DFT results

When CuGe7V16O48 [P-1] is calculated with r2SCAN+U, the shear modulus G is 63 GPa and the elastic modulus (E) is 164 GPa.
When IrRuTe₄ [No. 14] is calculated with r²SCAN, the B0 is 120 GPa.
We ran r²SCAN on rock-salt AgF [Fm-3m] and found that its density ρ is 7.07 g/cc and its cohesive energy of the solid is 3.01 eV/atom. In the lab, it shows a density of 7.076 g/cm³ (293 K) and a cohesive energy of 136 kcal/mol, or 2.95 eV per atom (six-coordinate structure).
When the (010) surface of BaTe [Cmcm] is calculated with r2SCAN+rVV10 (remark: the crystal distorts in a learned potential), the IE (semilocal DFT) is 4.09 eV and the depth of the conduction band minimum below the vacuum level in semilocal DFT is 2.58 eV. Experimentally, BaTe (cubic, Fm-3m) has an ionisation energy of 4.8 eV (298 K, photoelectric threshold) and an electron affinity of 1.43 eV (298 K).
When Rh₁₅Ni₄₈Ca [No. 187] is calculated with r²SCAN, the net magnetic moment μ is 0.82 μB/atom.
When RuCo₁₄Sr₈LiO₃₂ [No. 6] is calculated with HSEsol, the density ρ is 5.92 g/cc and the energy above the convex hull of competing phases is 82 meV/atom.
We ran r²SCAN on a VNbSn₂B₄O₆N₄(11-23) slab [No. 149] and found that its E_surf is 1.22 J/m^2.
When Al₁₃YN₁₄ [No. 21] is calculated with r²SCAN, the net magnetic moment μ is 0.00 μB/atom.
When TaAu₃Mg₂O₆ [No. 12] is calculated with HSE, the calculated VBM–CBM gap is 2.02 eV.
When ordered Hf₀.₈₇₅Ti₀.₁₂₅O₂ [No. 1] is calculated with r²SCAN, the B0 is 159 GPa.
We ran r²SCAN on Rh₄CsGeSiAs [No. 129] and found that its mean atomic volume is 20.6 Å³ per atom.
We ran r²SCAN on Ga₃FeLa₄O₁₂ [No. 2] and found that its density ρ is 7.05 g/cc, its energy above the convex hull of competing phases is 8 meV/atom and its cohesive energy of the solid is 6.06 eV/atom.